Computed values

crystal, space group, theory, theoretical smallest direct gap [eV]
orthorhombic Na2CdTe2, "Ibam, orthorhombic", r2SCAN+rVV10, 1.98